Formula & Space group & System & Functional & Remark & Result & experimental value \\
\hline
Ni3GaTe2 & - & Sn substituting for Ga in a sheet, 25% Sn & HSE12s & - & workfunction 4.56 eV & - \\
GeGaSbSe & - & sheet & r²SCAN+D3(BJ)-ATM & doubtful & EA 4.03 eV & - \\
LaBiO$_{2}$Te & I4mm, no. 107 & (100) surface plane, 8.1 Å thick film & r2SCAN & - & ionization potential (IP) 4.03 eV & - \\
4H-SiC & - & Na$_{Si}$ (site 2 of 2), 1-in-16 replacement & PET-OMat-S+D3(BJ) (machine-learned potential) & - & ΔE$_{sub}$ 6.64 eV & - \\
TaRh$_{2}$ & Cmmm, no. 65 & (100) surface plane, 7.8 Å thick film & PBEsol & - & workfunction 4.71 eV & - \\
Gd2O3 & Ia-3 & P substituting for O, 1 in 24 & HISS & doubtful & computed largest eigenvalue gap in the neighborhood of the Fermi level 2.360 eV & undoped Gd2O3 (bixbyite, Ia-3): band gap = 5.3 eV \\
Hf$_{3}$ZrCo$_{4}$Ni$_{4}$Zn$_{4}$ & P$\bar{4}$3m, no. 215 & - & PET-OMat-S (machine-learned potential) & - & Voigt–Reuss–Hill shear modulus 39.13 GPa; E$_{Hill}$ 108.0 GPa; largest normal-mode wavenumber at the simulation cell's Brillouin-zone center 227.8 1/cm; alloy formation enthalpy from the F$\bar{4}$3m parent compounds ZrCoNiZn and HfCoNiZn 0.305 meV atom⁻¹; isotropic Poisson ratio (VRH) 0.380 & - \\
Co$_{3}$Cu$_{5}$ & R$\bar{3}$m, no. 166 & (11$\bar{2}$0) surface plane, 6.2 Å thick film & PBEsol & - & magnetic moment 0.65 μ_B/atom & - \\
MgCoZn$_{11}$ & P$\bar{1}$, no. 2 & - & r2SCAN & - & mean density of states in a window of roughly ±0.4 eV centred on E$_{F}$ 0.327 states/eV per atom & - \\
Pd3PtNi4Sn8 & I4mm & - & PET-OMat-S (machine-learned potential) & - & largest normal-mode wavenumber at the simulation cell's Brillouin-zone center 206.2 1/cm & - \\
NdP & Fm$\bar{3}$m, no. 225 & (001) surface plane, 5.8 Å thick film & PBEsol+D3 & doubtful: the run may have ended in a false, metastable or unconverged electronic or spin state & workfunction 3.96 eV & - \\
Mo$_{4}$SSe$_{5}$Te$_{2}$ & P3m1, no. 156 & neutral v$_{Mo}$ (site 3 of 4), simulation box of 36 atoms & SCAN+rVV10 & doubtful: the moment doesn't fit the electron count, so bands are partly filled on this k-mesh & net spin magnetization integrated over the cell 1.108 Bohr magnetons; maximum site-projected spin moment 0.143 Bohr magnetons & - \\